Calculated properties

Within DD-RSH-CAM, a Ni interstitial defect (Ni_i) in 4H-silicon carbide (remark: a lower state may be missing; this method missed its lab check on levels) is found to have a PL FWHM (300 K, hole capture, initial charge 0) of 0.48 eV.
Cu on Zn's site next to a vacancy of O in wurtzite ZnO (space group P63mc) (charge 0, spin 1/2, about Cs symmetry, nucleus: Zn with 3 O at 2.00 to 2.01 Å, 2.99 Å from the atom with the most spin) was studied in hybrid DFT (HSE06) (remark: this charge is never the stable one; the isotropic part lacks core polarization), where its ⁶⁷Zn A-tensor principal value closest to zero equals -2.36 MHz, its ⁶⁷Zn HFC tensor eigenvalue of intermediate magnitude equals -3.11 MHz and its largest-magnitude principal value of the ⁶⁷Zn hyperfine tensor equals -3.20 MHz.
An unsupported 5.08-nm-thick nanosheet with (110) faces, made of IrAl (space group Pm-3m) (conduction along [001] at 300 K, 24 atomic planes thick) was studied in RPBE on rescaled r²SCAN geometries (remark: not checked against measurements), where its ballistic conductance per unit width for a Fermi level shift of -0.2 eV equals 25.3 G₀/nm, its ballistic conductance per unit width for a Fermi level shift of -0.1 eV equals 25.2 G₀/nm, its ballistic conductance per unit width for a Fermi level shift of +0.1 eV equals 26.3 G₀/nm and its ballistic conductance per unit width for a Fermi level shift of +0.2 eV equals 35.6 G₀/nm.
Within HSE06 ΔSCF on r²SCAN+rVV10 geometries, a Si atom (in ClH2Si; bonded to 2 H and Cl, and to O of the surface) of reacted SiH2Cl2 (split into ClH2Si (on O) and Cl (on In)) on bare bixbyite In2O3(111) (coverage 0.56 per nm²) (remark: not checked against measurements; other products may be lower) is found to have a binding-energy shift ΔEB of the Si 2p3/2 level from that of Si bound to 2 H and 2 Cl in gaseous SiH2Cl2 of -1.12 eV.